DFT results

Task: estimate the revPBE0 result for Li<sub>3</sub>O<sub>4</sub>Rh in Cmmm, No. 65 (-1% biaxial strain in the (010) plane).
Answer: net moment 0.0 μB per atom

Q: What does SCAN+rVV10 give for CoRh<sub>2</sub>Zn in P4/mmm, No. 123?
A: The net moment is 0.9 μB per atom.

Task: estimate the r2SCAN+D3(BJ) result for NbVMo2Se8 in Pmm2.
Answer: net moment 0.1 μB per atom

Q: What does r2SCAN+SOC give for AuV in P4/nmm, No. 129 (at 8 GPa)?
A: The net moment is 0.4 μB per atom.

Task: estimate the v2-sregTM result for Fe<sub>2</sub>O<sub>4</sub>Pb spinel (remark: not the ground state).
Answer: net moment 1.3 μB per atom

Q: What does LDA give for AgCo<sub>4</sub>Ti in F-43m, No. 216?
A: The net moment is 0.7 μB per atom.

Task: estimate the r2SCAN+rVV10 result for PbSc2RuO6 in R3 (+1% biaxial strain in the (0001) plane).
Answer: net moment 0.2 μB per atom

Task: estimate the PBEsol+SOC result for FeMnRu<sub>4</sub>Ta<sub>2</sub> in I4/mmm, No. 139.
Answer: net moment 0.9 μB per atom

Task: estimate the AM05 result for SrMoF6 in P312 (+1.6% biaxial strain in the (11-20) plane).
Answer: net moment 0.2 μB per atom

Q: What does r2SCAN give for B<sub>6</sub>GaMn<sub>2</sub> in R-3m, No. 166?
A: The net moment is 0.8 μB per atom.

Task: estimate the v2-sregTM result for FeRh<sub>4</sub> in I4/m, No. 87 (remark: not the ground state).
Answer: net moment 0.7 μB per atom

Task: estimate the HSE12s result for Al<sub>2</sub>Fe<sub>7</sub> in P-3m1, No. 164 (+2.4% biaxial strain in the (0001) plane).
Answer: net moment 2.4 μB per atom

Q: What does SOGGA give for Cd<sub>2</sub>MnSe<sub>3</sub> in P6<sub>3</sub>mc, No. 186 (on the lattice of Cd2MnS3)?
A: The net moment is 0.8 μB per atom.

Q: What does SCAN give for HfMnAuRh in F-43m (on the lattice of HfMnRuRh)?
A: The net moment is 1.2 μB per atom.

Q: What does r2SCAN give for Mo<sub>2</sub>O<sub>6</sub>TiV in R3, No. 146 (+1.2% biaxial strain in the (0001) plane) (remark: doubtful)?
A: The net moment is 0.1 μB per atom.

Q: What does HSEsol give for Sr2MnO3 in Immm?
A: The net moment is 0.5 μB per atom.